Simulation summary

Crystal	Space group	Case	Theory	Remark	Formation energy [eV]
Cr2ZnBaO8	No. 148	neutral oxygen monovacancy (V_O) (2-fold site), 36-atom cell, μ_i = μ_i(pure element)	HSE06	-	1.96
SrSnS2F	P4/nmm	neutral S-on-Sn antisite, 40-atom cell, from the pure elements	HSE06	doubtful: it includes the strain energy of another functional's geometry	2.05
Sc4AgCu2Zn	R-3m	neutral Ag vacancy, 32-atom cell, from the pure elements	HSE06	doubtful: it includes the strain energy of another functional's geometry	1.18
SnScBa2O6	No. 225	neutral hydrogen interstitial (H_i), 30-atom cell, μ_i = μ_i(pure element)	HSE06	doubtful: it includes the strain energy of another functional's geometry	-2.62
Ru3Ta2	No. 139	neutral ruthenium monovacancy (V_Ru) (next to 6 Ru and 8 Ta), 25-atom supercell, Ru-rich conditions	revTPSS	doubtful: it includes the strain energy of another functional's geometry	2.20
ordered CdS0.875Se0.125	No. 25	neutral antisite sulfur on the cadmium sublattice (S_Cd) (site 5 of 6), 32-atom cell, μ_i = μ_i(pure element)	LDA	doubtful: it includes the strain energy of another functional's geometry	2.89
Ge11Si5	P3m1	neutral Ge vacancy (site 7 of 11), 48-atom cell, Si-rich	optB86b-vdW	doubtful: it includes the strain energy of another functional's geometry	1.49
PdAu3Al	C2/m	neutral Pd-on-Au antisite (next to 4 Al, 8 Au and 1 Pd), 30-atom cell, from the pure elements	r2SCAN	-	-0.74